{"compound": "cubic cobalt metal", "space_group": "No. 225", "system": "Al solute atom at the (111) surface, Al adatom attached to the close-packed B-type step (triangular microfacet) of unreconstructed vicinal (332), terrace width 11.3 Å, one Al per 7.3 Å of step", "method": "PBEsol", "magnetic moment of Al [μB]": 0.0}